First-principles data

W (space group Im-3m), in biaxial tension in (100), equal strains in the plane, free along its normal
functional: r2SCAN
W–W distance for the most elongated neighbor pair under 0% biaxial strain: 3.167 Å
W–W distance for the most elongated neighbor pair under 0.8% biaxial strain: 3.192 Å
W–W distance for the most elongated neighbor pair under 2% biaxial strain: 3.230 Å
W–W distance for the most elongated neighbor pair under 4% biaxial strain: 3.294 Å
W–W distance for the most elongated neighbor pair under 6% biaxial strain: 3.357 Å
W–W distance for the most elongated neighbor pair under 8% biaxial strain: 3.420 Å

Si:HfO2 in the antipolar Pbca phase, 6.25 cation% Si, lattice-matched to the polar phase's (111) plane under -2% biaxial strain, own minimum-energy orientation, cation disorder from a single Hf30Si2O64 SQS
functional: HSE06 on r2SCAN+rVV10 geometries
remark: not checked against measurements
computed bandgap energy (counting any defect levels): 5.62 eV

reaction Ru(cyclo[C(CH(CH3)2)CHCHC(CH2)CHCH])(chd)* → Ru(chd)* + cyclo[C(CH(CH3)2)CHCHC(CH2)CHCH]* on Ru(0001), chd: 1,3-cyclohexadiene
functional: harmonic transition-state theory on r2SCAN+rVV10//rev-vdW-DF2
remark: the same calculation in rev-vdW-DF2 missed its lab check on barriers
log10(k1/s⁻¹), forward step, T = 200 °C: 3.2
log10(k1/s⁻¹), forward step, T = 300 °C: 4.9
log10(k1/s⁻¹), forward step, T = 400 °C: 6.1
log10 kb (s⁻¹ per site, unit coverages) at 300 °C: 2.2

the reaction CH3N* → CH2N* + H* on Si-terminated NbSi2(10-12)
functional: RPBE//rev-vdW-DF2
remark: the surface itself rearranges
forward barrier Ea,fwd, referenced to the adsorbed reactant: 1.07 eV

amorphous indium gallium zinc oxide with an atomic ratio of In:Ga:Zn = 1:3:2, H atom (neighbours Ga at 1.60 Å (which has 3 O), Zn at 2.04 Å (5 O), Zn at 2.11 Å (4 O); nearest O at 2.48 and 2.58 Å; H at 2.25 Å) at an O vacancy holding two H (charge 0; as two H on metals; the missing O was bonded to 1 Ga and 3 Zn; nearest metals Ga at 1.8 Å, Zn at 2.0 Å, Zn at 2.2 Å, Zn at 2.2 Å and Ga at 3.0 Å)
functional: HSE06 on r2SCAN geometries
remark: such values missed their lab check, which had only other elements; a learned potential made the glass
²H C_Q: 0.062 MHz
asymmetry parameter η of the electric field gradient tensor: 0.48

pair of neutral Co and Mo atoms in vacuum, lowest electronic state identified
functional: scalar-relativistic r2SCAN
relative energy E_rel of the second-lowest vs. the lowest electronic configuration found at 1.6 Å: 0.09 eV
relative energy E_rel of the second-lowest vs. the lowest electronic configuration found at 1.8 Å: 0.10 eV
relative energy E_rel of the second-lowest vs. the lowest electronic configuration found at 2 Å: 0.14 eV

wurtzite Al0.75Sc0.25N with Ga on 16.7% of the cation sites, (0001) film at -3% biaxial strain, one quasi-random Al28Sc12Ga8N48 cell, single domain
functional: r2SCAN+rVV10
remark: not checked against measurements
C11: 358 GPa
C12: 175 GPa
C13: 135 GPa
C33: 338 GPa
C44: 80 GPa

a shorted capacitor of tetragonal (P4mm) PbTiO3 (001) between RuO2-ended SrRuO3(001) electrodes, 25 cation planes thick, ending in PbO, cubic perovskite SrRuO3 strained to fit the film, abrupt single-domain model
functional: LDA on r2SCAN+rVV10 geometries
remark: the same calculation in r2SCAN+rVV10 missed its lab check; carriers spilled into the film in r2SCAN+rVV10, so barriers and fields reflect a pinned band edge, not the interface; includes any change in the interface's bonding
change in electron Schottky barrier height on polarization reversal (P away from minus toward the electrode): 1.16 eV